Simulation summary

Crystal; Space group; Case; Theory; Remark; Result
chromium disilicide (CrSi2); P6_222, No. 180; C40-type structure, fully relaxed shear deformation in the (11-21)[1-100] system; DFT (r2SCAN); -; "true shear stress τ at γ = 1.4% 2.62 GPa; true shear stress τ at γ = 3.5% 6.49 GPa; true shear stress τ at γ = 7% 12.5 GPa; true shear stress τ at γ = 10.5% 17.8 GPa; true shear stress τ at γ = 14% 21.9 GPa; true shear stress τ at γ = 17.5% 24.7 GPa"
bare (101) surface of anatase TiO2; -; ordered monolayer of the carboxylic acid C8H8O2 (R-COOH → RCOO* + H*, R = benzyl, H* on a surface anion), molecular coverage 3.45 nm⁻², 2 per periodic cell; rev-vdW-DF2; "this kind of calculation missed its lab check; such tilts were far too large"; mean tilt angle θ of the tails relative to the surface normal 69 deg
(10-10) face of AlN whose topmost Al atoms each carry one NH2 and whose topmost N atoms each carry one H; -; "band of the Hf-N stretch of NH bonded to Al and Hf (mixed with the Hf-N stretch of NH2 bonded to Hf; one mode per cell) at the reacting site before the step N-H* + N-Hf(NH2)3* → (N)2Hf(NH2)2* + NH3 (earlier: HfCl4 binds at N-H and loses Cl as HCl, then NH3 replaces the grafted group's Cl with NH2, releasing HCl (three times)), cell area 0.9 nm²"; r2SCAN+rVV10; less sure, as it couples to atoms that were held; wave number (harmonic) 560 cm^-1
P-4m2 GaAlAs2 doped with 1.4×10²¹ cm⁻³ Mg (12.5% of the Ga sites); -; atomically ordered alloy, neutral dopants on a regular lattice, r2SCAN cell of the dopant-free crystal, SOC off; LAK on r2SCAN geometries; the same calculation in HSE06 missed its lab check; "rigid-band blue shift of the absorption edge of the undoped host at the same hole density 0.330 eV; hole optical mass from rigid-band filling of the pure host to the same carrier concentration 0.526 m_0; unscreened plasma frequency ħω_p (rigid-band model of the undoped host, same hole density) 1.89 eV"
amorphous ternary oxide containing indium and gallium in a mole ratio of 1 to 5; -; O atom (bonded to 3 Ga at 1.88 to 1.94 Å), no defects, quench #5; LAK on r2SCAN geometries; "such values missed their lab check; a learned potential made the glass"; ¹⁷O quadrupole coupling C_Q (eQV_zz/h) 5.90 MHz
bare Ta(110); -; "C atom (in C5MoO5; bonded to O and Mo, and to 3 Ta of the surface; one of 3 alike) of the adsorbed product of the step Mo(CO)6 → Mo(CO)5* + CO*, coverage 0.81 per nm²"; PBEsol ΔSCF on r2SCAN+rVV10 geometries; "not checked against measurements; the product may have lower forms"; C 1s core-level shift (work function of the adsorbate-free surface added) with respect to C bound to O and Mo in gaseous molybdenum hexacarbonyl -3.87 eV
Zn2SnO4 (P4122) with Si on 6.25% of the Sn sites (7.7×10²⁰ cm⁻³); -; periodic array of neutral dopants, at the undoped r2SCAN lattice, no spin-orbit coupling; DFT (r2SCAN); not checked against measurements; "doping-induced valence band edge shift (aligned at the host cores) 0.014 eV; unfolded spectral weight of the valence band maximum 98 %; fraction of the valence band edge state on silicon 0.0 %; change in CBM energy due to doping, with the host atom cores as reference 0.012 eV; CBM spectral weight 100 %; atom-projected weight of Si at the conduction band edge E_C 0.6 %"
hexagonal lanthana; -; scandium atom occupying a lanthanum lattice site (ScLa), charge +1, spin 1/2, about Cs symmetry, nucleus: La with 7 O at 2.30 to 2.74 Å, 2.74 Å from the atom with the most spin; DD-PBE0 on HSE06 geometries; the isotropic part lacks core polarization; "isotropic HFCC for lanthanum-139 -16.1 MHz; lanthanum-139 axial hyperfine parameter b (with A∥ = a + 2b) 19.7 MHz"
Ru(PF3)5 adsorbed on Ru(0001) precovered with 7.5 H per nm²; -; 1.59 nm² cell; rev-vdW-DF2; -; "q_Bader(ads) -0.09 e; work function change upon adsorption, ΔΦ -0.13 eV; highest harmonic vibrational frequency of the adsorbate 908 cm^-1"
Mg substituting for one Al atom in the outermost atomic layer of Al-terminated NiAl(100); -; -; RPBE on rescaled rev-vdW-DF2 geometries; "the same calculation in rev-vdW-DF2 missed its lab check on pure metals; the clean slab may be magnetic"; substitutional formation energy E_form (Mg supplied by solid magnesium, Al removed to solid aluminum) -0.28 eV
MoCl5 adsorbed on θ-TaN(0001), with a full layer of NH in the places of the next N; -; coverage 1.12 per nm², intact; r2SCAN+rVV10; "the program warned about an electronic state; an idealized termination"; "minimum H-bond length, surface N-H···Cl (H···acceptor distance) 2.44 Å; largest Mo-Cl bond length change upon adsorption 0.093 Å"
hydroxylated Al2O3(0001) of the α phase, with 15.3 bridging OH groups per nm²; -; "reaction O-SiHCl2* + H2O → O-SiHCl(OH)* + HCl (co-reactant's ligand exchange; following O-H* + SiHCl3 → O-SiHCl2* + HCl; the grafted Si is bonded to one O of the surface), 1.37 nm² supercell"; HSE06-D3(BJ)//r2SCAN+rVV10; r2SCAN+rVV10 missed its lab check on barriers; "barrier height ΔE‡ referenced to the adsorbed reactant state 0.46 eV; TS energy relative to isolated reactants -0.19 eV; backward barrier from an intermediate 0.56 eV; overall E_a (max. rise from any state to a later state, incl. desorption) 0.68 eV"
SiO2 (amorphous, ordinary density, from bond switching); -; reaction Si-O + HCl → Si-Cl + H-O of one molecule with one Si-O bond, one bond selected for low E_TS, r = 1.64 Å, CN(attacked Si) = 4 O, CN(leaving O) = 2 Si, θ(Si–O–Si) = 113°; r2SCAN on r2SCAN+rVV10 geometries; "the same calculation in r2SCAN+rVV10 missed its lab check on reaction energies; the glass is a bond-switching model"; ΔE_rxn (vs. free molecule + empty glass, negative = favourable) 0.61 eV
the gas-phase silylation MoOF4 + SiH2Cl2 → MoO(SiHCl2)F3 + HF; -; -; transition-state theory with Eckart tunneling on CCSD(T)//ωB97X-D3(BJ) (ωB97X-V for some structures); "not checked against measurements; its basis overbinds saddles with such heavy atoms, so the barrier is probably too low"; "base-10 logarithm of the limiting high-pressure rate constant k_∞ in cm³ molecule⁻¹ s⁻¹ at 100 °C -40.9; base-10 logarithm of the limiting high-pressure rate constant k_∞ in cm³ molecule⁻¹ s⁻¹ at 200 °C -35.3; base-10 logarithm of the limiting high-pressure rate constant k_∞ in cm³ molecule⁻¹ s⁻¹ at 300 °C -31.6; base-10 logarithm of the limiting high-pressure rate constant k_∞ in cm³ molecule⁻¹ s⁻¹ at 400 °C -29.0"
Sn(NMe2)4 adsorbed on Ge(100)-(2×1), with one OH and one H on each dimer, and every OH on the same side of the row; -; coverage 0.78 per nm², reacted: SnC8H25N4O (with OH from the surface, on Ge); HSE06-D3//r2SCAN+rVV10; "not checked against measurements; other products may be lower"; E_ads for reactive adsorption from the gas phase (negative if exothermic) -1.30 eV
otherwise H-covered Si(111); -; band of the symmetric Si-H stretch of SiH2 bonded to two Si (one mode per cell) at the reacting site after the step Si2H6(g) → Si2H5* + H* (at two neighbouring top atoms (bare Si and bare Si)), 1.2 nm² cell; rev-vdW-DF2; the product may have lower forms; wave number (harmonic) 2103 cm^-1
HZO (HfZrO4); Pc, No. 7; fluorine–scandium defect pair (FO–ScHf), polar orthorhombic phase, Hf and Zr in alternate (001) planes, charge +1, spin 1/2, on the O site with 2 Hf and 1 Zr at a mean 2.11 Å, about C1 symmetry, nucleus: Zr with 7 O at 2.09 to 2.24 Å, 2.16 Å from the atom with the most spin; hybrid DFT (HSE06); "a lower, rearranged state exists; the isotropic part is numerically unsure by about 3 MHz; the isotropic part lacks core polarization"; "smallest-magnitude principal value of the ⁹¹Zr hyperfine tensor 11.8 MHz; intermediate-magnitude principal value of the ⁹¹Zr hyperfine tensor 12.3 MHz; zirconium-91 principal hyperfine coupling (largest in magnitude) 13.7 MHz"
adsorbate-free AlAs(001)-c(4×4)β; -; reaction As4(g) → As4* (adsorption of a growth species), 1.28 nm² supercell; HSE06-D3(BJ)//r2SCAN+rVV10; not checked against measurements; ΔE_ads, negative for binding -0.95 eV
Na and Sc co-doped wurtzite ZnO (8.33% and 8.33% of cation sites, respectively); -; zero stress, one Zn40Na4Sc4O48 special quasirandom structure (SQS); DFT (r2SCAN); not checked against measurements; "a 3.294 Å; c lattice parameter 5.199 Å"
HI* dissociation into H* and I* on CH2CHCH2-covered Ir(111) (CH2CHCH2 coverage 2.9 nm⁻²); -; surface cell area 1.03 nm²; r2SCAN+rVV10//rev-vdW-DF2; "the same calculation in rev-vdW-DF2 missed its lab check on clean surfaces' barriers; any barrier to entering the layer is left out; no saddle, as the path falls straight to the products"; top of the proposed energy profile, with the gas-phase reactant as the zero of energy -0.72 eV
the aqueous cleavage of the Si-N bond of SiF2-NH in the ring SiF2NH(SiH2NH) (a cluster model of silicon nitride) by HF2⁻; -; 3 further explicit waters, etchant at 1 mol/L, associative path; r2SCAN-D4/SMD//B3LYP-D4; this method missed its lab check; "Gibbs energy change ΔG for forming the prereaction complex from the separated reactants at 25 °C 22.9 kJ mol⁻¹; free energy of intermediate 1 (adduct) at 25 °C with respect to the separated reactants -21.6 kJ mol⁻¹; relative Gibbs energy of TS2 (2 H transfers, 25 °C, separated reactants = 0) -24.0 kJ mol⁻¹; ΔG(separated reactants → adduct Int2) at 25 °C -73.4 kJ mol⁻¹; G_rel of the 3rd intermediate (adduct, T = 25 °C, zero at isolated reactants) -74.9 kJ mol⁻¹; Gibbs free energy of TS3 (Si-N bond cleavage) relative to the separated reactants at 25 °C -72.1 kJ mol⁻¹"
Bi; R-3m; cleavage on the (11-20) plane, A7 structure, cut between atomic planes 2.27 Å apart; DFT (r2SCAN); not checked against measurements; "unrelaxed cleavage energy (total for both faces) 1.31 J/m^2; ideal cleavage strength (rigid separation) 7.92 GPa; opening displacement at peak traction 0.72 Å; unrelaxed cleavage energy per broken bond 0.66 eV"
HfO2:N in the monoclinic P21/c phase, N on 3.12% of the anion sublattice, compensating V_O on 1.56% of sites; -; lattice-matched to the (001) plane of the polar phase at -2% biaxial strain, in its own lowest-energy orientation, Hf32O61N2 supercell; DFT-PBEsol; not checked against measurements; "tr(ε^S)/3 (static, relative) 17.3; static relative permittivity perpendicular to the film plane, strain held fixed, long axis along the normal and twofold axis lying in the plane 15.3; tr(ε_∞)/3 5.07; ε_min^S (static, smallest principal value) 14.9; middle principal static relative permittivity at fixed strain 18.4; largest principal low-frequency dielectric constant, clamped (fixed strain) 18.8"
Pt(OH)4(H2O)2(aq) + H⁺ + HSO4⁻ = Pt(SO4)(OH)2(H2O)3(aq) + H2O; -; ligand, in any protonation state: sulfate; LC-ωPBE-D3(BJ)/SMD//B3LYP-D4 with no outer waters and a literature proton hydration energy; not checked against measurements, and ωB97M-V/SMD's mean absolute error on binding constants is 9.3 log units; decimal logarithm of the equilibrium constant K at 25 °C 7.3